BiAsSe<sub>3</sub> (R3m), at 3 GPa | HSE06+D3(BJ) | calculated electronic band gap 0.39 eV
CsLaTi<sub>2</sub>O<sub>6</sub> (C2/m) | LMBJ (remark: doubtful) | hole effective mass (harmonic mean over directions) 1.566 m_0
Cs<sub>2</sub>SrCaI<sub>6</sub> (Fm-3m) | r2SCAN meta-GGA | average volume per atom 50.1 Å³/atom
Rb<sub>2</sub>SnZn<sub>2</sub>Te<sub>4</sub> (C2/m) | SCAN+rVV10 (remark: doubtful) | electron effective mass m* 0.39 m_0
Cs<sub>2</sub>PuCl<sub>6</sub> (P-3m1), +2.4% biaxial strain in the (11-20) plane, other dimensions held | r2SCAN meta-GGA (remark: doubtful) | lowest optical-branch frequency at the BZ center (negative for an imaginary mode) -193.9 cm^-1
MgLi<sub>2</sub>SnTe<sub>4</sub> (I-4), at 3 GPa | DD-r2SCANH | calculated E<sub>g</sub>^dir 2.673 eV
LiO (P-6m2) | r2SCAN meta-GGA | lowest optical-branch frequency at the BZ center (negative for an imaginary mode) 251.6 cm^-1
CsLiSeO<sub>4</sub> (F-43m) | LAK | average volume per atom 19.2 Å³/atom
cubic Na<sub>3</sub>Sb (Fm-3m), +2.25% biaxial strain in the (001) plane, other dimensions held | DFT-LDA | E<sub>strained</sub> − E<sub>unstrained</sub> 2.669 meV atom⁻¹ | average in-plane normal stress (+ tensile, − compressive) 1.127 GPa
BaLaRh<sub>2</sub>Ge<sub>2</sub> (P4mm) | HSE12s (remark: doubtful: it relaxed to a cell whose proportions differ from the given one's by over 8%) | density of states within about 0.2 eV of the Fermi energy 0.541 states/eV per atom
Ba<sub>2</sub>TiPdO<sub>6</sub> (Fm-3m) | DFT (PBEsol) | isotropic Poisson ratio (VRH) 0.259 | v<sub>L</sub> (polycrystal) 6.608 km/s | aggregate shear-wave velocity V<sub>S</sub> 3.771 km/s | Debye temperature derived from elastic moduli 536.8 K
TlPSSe<sub>2</sub> (Immm) | HSE06 hybrid DFT (remark: without LO-TO splitting) | highest-frequency Γ mode without LO–TO splitting 535 cm^-1